Calculated properties

crystal & symmetry & case & theory & remark & result & experiment \\
\hline
Al1 Sn1 & Pm$\bar{3}$m, #221 & - & r²SCAN & doubtful: it includes the strain energy of another functional's geometry & E$_{form}$ 0.3 eV/atom & - \\
TiS$_{2}$ (titanium disulphide) & P6$_{3}$/mmc, #194 & uniaxial strain ∥ [0001]: -1.5% & LDA & without LO-TO splitting & highest-frequency Γ mode without LO–TO splitting 395 1/cm & - \\
Ge1 S4 Se4 Sn3 & P$\bar{3}$m1, #164 & - & PET-OMAD-S+D3(BJ) (machine-learned potential) & - & softest optical mode frequency at q = 0 (negative if unstable) 23.67 1/cm & - \\
Ni2GeO4 & Fd-3m & +0.8% biaxial strain in the (001) plane & rigid-ion Morse (force field) & - & V/N 10 Å³/atom & - \\
Se1 Sn4 Te7 & Pm, #6 & - & LDA & - & mean density of states in a window of roughly ±0.4 eV centred on E$_{F}$ 0.456 states/eV per atom & - \\
Co5 Fe5 V2 Y1 & Imm2, #44 & - & GGA-PBE & - & V/N 13 Å³/atom & - \\
α-stannous telluride & - & - & GGA-PBEsol & - & lattice parameter a 4.437 Å; c lattice constant 10.87 Å; density ρ 6.619 g cm⁻³; mean distance to the closest neighbouring atom 3.128 Å & SnTe (cubic, Fm-3m): density = 6.45 g/cm³ \\
Bi2FeAlO6 & R3 & -1.2% uniaxial strain along [1-100] & SevenNet-0 (machine-learned potential) & not the ground state & V/N 12 Å³/atom & - \\
Ni1 Si4 Ti2 Zr1 & Pm, #6 & - & GGA-PBEsol & doubtful: it includes the strain energy of another functional's geometry & E$_{form}$ -0.7 eV/atom & - \\
SiGe & P3m1 & - & GGA-PBE & - & E$_{form}$ 0.0 eV/atom & - \\
klockmannite cupric selenide & P6$_{3}$/mmc, #194 & relaxed from P63/mmc & PET-MAD-S 1.6 (machine-learned potential) & doubtful: it includes the strain energy of another functional's geometry & E$_{form}$ -0.2 eV/atom & formation enthalpy = -39.5 kJ/mol (α, 298.15 K, direct synthesis calorimetry) \\
AgInTe$_{2}$ (silver indium ditelluride) & R$\bar{3}$m, #166 & - & GGA-PBEsol & - & mean density of states in a window of roughly ±0.2 eV centred on E$_{F}$ 0.532 states/eV per atom; average band velocity magnitude at E$_{F}$ 6.468 10⁵ m/s & - \\
antifluorite Li2Se & Fm-3m & +1% biaxial strain in the (110) plane & GGA-PBEsol & - & elastic strain energy 0.833 meV/atom; mean in-plane stress (negative in compression) 0.779 GPa & - \\
CoAg3 & Pmm2 & -1.5% uniaxial strain along [100] & GGA-PBEsol & - & maximum distance from Co to its first-shell neighbors 2.811 Å; average transverse strain 0.493 % & - \\
Hf3 S4 Se4 Zr1 & P3m1, #156 & (0001) biaxial strain, ε = +0.8% & PET-OMat-S+D3(BJ) (machine-learned potential) & - & V/N 23 Å³/atom & - \\
PbZnS2 & P3m1 & - & LDA & - & hole effective mass m$_{h}$* harmonically averaged over directions 0.417 m0 & - \\